DFT results

compound & system & theory & remark & trap level E$_{t}$(+1/0) above E$_{V}$ of monoclinic HfO$_{2}$ [eV] \\
\hline
Hf on Si's site near the interface of monoclinic HfO2(001) on amorphous SiO2 & 1.6 Å from interface 2 in a-SiO$_{2}$, coordinated by 4 O & r2SCAN & one site in one model; one charge is only metastable; includes a wider rearrangement of the stack; its depth differs with its charge; the same calculation in HSE06 missed its lab check & -1.02 \\